Computed values

crystal; symmetry; functional; enthalpy of mixing ΔH_mix from the P3m1 end members CuAlSe2 and CuAlS2 [meV per atom]
Cu3Al3Se4S2; Cm; LDA; 2.702